Calculated properties

HISS predicts that Co2Al2Si [P-3m1] has a minimum optical phonon frequency ω_min at the Γ point (imaginary modes negative) of 252.4 1/cm.

DFT-PBEsol gives TaTiMo2P4 [Amm2] a formation energy of -0.94 eV/atom.

PET-OMat-S (machine-learned potential) gives Ga5N6Sc [P-4m2] a formation energy of -0.68 eV/atom.

r2SCAN+D3(BJ) predicts that Ga2InSe2Te [P3m1] (remark: without LO-TO splitting) has a highest Γ-point phonon frequency of 293 1/cm.

DFT-PBEsol predicts that Ti2Si2O7 [C2/m] has a minimum optical phonon frequency ω_min at the Γ point (imaginary modes negative) of 89.36 1/cm.

r2SCAN+SOC predicts that Ba2GaSiZn2 [P-6m2] has a DOS near E_F (about ±0.2 eV) of 0.522 states/eV per atom.

TPSSh predicts that GaIn2N4Y [P3m1] (on the lattice of ScIn2GaN4) has a calculated smallest direct gap of 1.419 eV.

DFT-PBEsol predicts that Sn2PbSiO8 [Cmmm] has a Hill-averaged shear modulus G_H of 90.33 GPa, a Young's modulus E in the Hill approximation of 234.4 GPa, a polycrystalline Poisson's ratio ν (Hill average) of 0.298, a polycrystalline longitudinal sound velocity of 6.556 km/s and a speed of sound (shear waves, polycrystal) of 3.519 km/s.

PET-OMat-S (machine-learned potential) gives Sn2Pb5Si [P3m1] a minimum optical phonon frequency ω_min at the Γ point (imaginary modes negative) of 11.15 1/cm.

DFT-PBEsol predicts that As2Li2MgZn [P-4m2] (remark: without LO-TO splitting) has a highest Γ-point phonon frequency of 407 1/cm.

DFT (r2SCAN) gives AcAg2BSSe3 [P1] an average Se nearest-neighbor distance of 2.084 Å.

PET-OMAD-S (machine-learned potential) gives Rh5Sn [Cmmm] a Hill-averaged shear modulus G_H of 115.1 GPa, a Young's modulus E in the Hill approximation of 296.5 GPa, a polycrystalline Poisson's ratio ν (Hill average) of 0.288, a polycrystalline longitudinal sound velocity of 5.633 km/s, a speed of sound (shear waves, polycrystal) of 3.071 km/s and a Debye temperature Θ_D from the average sound velocity of 419.5 K.